crystal, system, method, remark, result
α-quartz SiO2(10-10) with 7.6 vicinal silanols per nm², "etch step (*O)Si(OH)3 + H2O(g) + H2O(g) → *OH + H2O(g) + Si(OH)4(g) (H2O breaking the last Si-O back bond, with a second H2O as the proton's relay; once the site has reacted with 2 H2O), 1.31 nm² cell", rev-vdW-DF2//r2SCAN+rVV10, r2SCAN+rVV10 missed its lab check on barriers; a better way to the gas may need less; a higher saddle may lie on the way; other bonds change too, "maximum energy increase from any state to any later state along the reaction path, counting desorption 2.20 eV"
(100) surface of β-ZrF4, "ligand transfer F* + HCOOH → HCOO* + HF, which hands HCOO to a top Zr atom (originally bonded to 6 F), 1.54 nm² cell", rev-vdW-DF2//r2SCAN+rVV10, r2SCAN+rVV10 missed its lab check on barriers; the product has a lower form; the saddle may be that of another motion, "highest overall barrier between any state and a later state, with the desorption step counted 1.87 eV"
"Ge(100)-(2×1), with one H on each dimer atom", "reaction Ge-H* + Ti(OiPr)4 → Ge-OiPr* + TiH(OiPr)3 (ligand's swap with surface hydrogen), 1.28 nm² cell", HSE06-D3(BJ)//r2SCAN+rVV10, not checked against measurements, "energetic span δE, max(E_j − E_i) with state j after state i, desorption included 2.23 eV"